Calculated properties

Ag5SbS4Cl2 [No. 38] was studied in DFT (r2SCAN), where its me* along b equals 0.22 m_0, its electron effective mass along [100] equals 0.31 m_0 and its conduction-band effective mass along c equals 0.32 m_0.
tavorite-type basic iron sulfate was studied in r2SCAN+U, where its me* along b equals 12 m_0 and its effective mass of electrons in the [101] direction equals 13 m_0.
cesium tetrachloromanganate(II) (Cs2MnCl4) [No. 11] was studied in r2SCAN+U+rVV10, where its me* along b equals 0.60 m_0, its electron m* at 14° relative to [101] equals 0.68 m_0 and its electron m* at 7° relative to [10−1] equals 0.79 m_0.
Within DFT (r2SCAN), KCrHfS4 [No. 6] is found to have a me* along b of 0.39 m_0, an electron mass 3° off the a-axis of 2.4 m_0 and a conduction-band effective mass at 3° from the normal to the (001) plane of 15 m_0.
C16H12Cl2N2S3 [No. 15] was studied in r2SCAN+rVV10, where its conduction-band effective mass along c equals 1.6 m_0 and its me* along b equals 1.7 m_0.
Fr2Ag2ZrTe4 [No. 21] was studied in r2SCAN+rVV10, where its electron effective mass along [100] equals 0.47 m_0, its conduction-band effective mass along c equals 0.72 m_0 and its me* along b equals 0.96 m_0.
Within r2SCAN+U, NaMnAsO4 [Pnma] is found to have a conduction-band effective mass along c of 0.42 m_0, an electron effective mass along [100] of 0.45 m_0 and a me* along b of 0.45 m_0.
calcium peroxide (CaO2) [No. 63] was studied in DFT (r2SCAN), where its electron effective mass along [100] equals 0.45 m_0, its me* along b equals 1.8 m_0 and its conduction-band effective mass along c equals 2.1 m_0.